DFT results

Task: estimate the LDA result for intermetallic Hf$_2$ZnGa (Fm-3m).
Answer: DOS near E$_F$ (about ±0.2 eV) 0.837 states/eV per atom and ⟨v$_F$⟩ 3.725 10⁵ m/s

Q: What does GLLB-SC give for trilithium niobate (I4/mmm) (9 GPa)?
A: The calculated bandgap energy is 3.2 eV.

Q: What does PET-OMAD-S (machine-learned potential) give for MgInAlS4 (I-4)?
A: The heat of formation is -1.0 eV per atom.

Task: estimate the PET-OMAD-S (machine-learned potential) result for SiGe$_8$C (R3m) (remark: without LO-TO splitting).
Answer: highest phonon wavenumber at q = 0 (without LO–TO splitting) 612 cm-1

Task: estimate the r²SCAN result for intermetallic Mg$_4$Rh$_3$Ir (R-3m).
Answer: heat of formation -0.4 eV per atom

Task: estimate the GGA-PBEsol result for intermetallic ZrPtIn (P6$_3$/mmc).
Answer: atomic volume 19 Å³ per atom

Task: estimate the HSE result for lanthanum palladium zinc silicide (LaPdZnSi$_2$) (I-4m2) (same cell size and shape as LaPdZnGe$_2$).
Answer: minimum optical phonon frequency ω$_{min}$ at the Γ point (imaginary modes negative) 80.24 cm-1

Q: What does revTPSS give for Al$_4$SeS$_3$Cl$_4$ (P1) (remark: doubtful: it includes the strain energy of another functional's geometry)?
A: The alloy formation enthalpy from the C2/m parent compounds AlSCl and AlSeCl is 1.242 meV atom⁻¹.

Task: estimate the r²SCAN result for aluminum orthoniobate (P2/c).
Answer: heat of formation -3.1 eV per atom

Q: What does r²SCAN give for intermetallic Ba$_4$NiZn (P4/mmm)?
A: The crystallographic density D$_x$ is 4.613 g/cm^3, the nearest-neighbor distance averaged over all atoms is 3.375 angstrom, the unit cell dimension a is 3.985 angstrom and the cell parameter along the c axis is 15.26 angstrom.

Task: estimate the HSE result for 9R-BaRuO3 (R-3m) (-1.2% uniaxial strain along [11-20]).
Answer: total energy per atom referenced to zero strain 0.907 meV atom⁻¹ and uniaxial stress (tension positive) -1.760 GPa

Q: What does GGA-PBEsol give for intermetallic TaNbIr$_4$Al$_6$ (I4/mmm)?
A: The DOS near E$_F$ (about ±0.4 eV) is 0.268 states/eV per atom, the G$_H$ is 112.7 GPa, the Young's modulus (Voigt–Reuss–Hill average) is 286.2 GPa, the elastic stiffness coefficient c$_{11}$ is 341.8 GPa, the elastic stiffness coefficient c$_{12}$ is 159.7 GPa and the elastic stiffness coefficient c$_{13}$ is 148.8 GPa.

Task: estimate the rev-vdW-DF2 result for Ga$_2$Sb$_2$TeS$_3$Se$_2$ (P1).
Answer: calculated smallest valence-to-conduction band gap at the same k-point 1.383 eV

Task: estimate the GFN1-xTB (tight binding) result for SiGe (R-3m) ((11-20) plane strained biaxially by +3%, remaining dimensions unchanged).
Answer: minimum optical phonon frequency ω$_{min}$ at the Γ point (imaginary modes negative) 51.16 cm-1

Task: estimate the GGA-PBEsol result for intermetallic MnCoPtNi (Pmmm) ((001) plane strained biaxially by +1.5%, remaining dimensions unchanged).
Answer: minimum optical phonon frequency ω$_{min}$ at the Γ point (imaginary modes negative) 148.9 cm-1

Q: What does SevenNet-l3i5 (machine-learned potential) give for barium tin oxide (Ba$_2$Sn$_3$O$_8$) (C2/m)?
A: The atomic volume is 17 Å³ per atom.